Q: What does DFT (PBEsol) give for interfacial diffusion of Ag at the Cu(111)/Ti(0001) coincidence interface (CSL-type match of 4:3 surface cells, in-plane rotation 30°, Ti strain -0.6% and -0.6%) (remark: the same calculation in r2SCAN missed its lab check; an idealized interface; may depend on the cell's width)?
A: The migration barrier of the Ag interstitial or interstitialcy (along [-101]) is 1.14 eV and the migration barrier of the Ag interstitial or interstitialcy (along [1-21]) is 1.14 eV.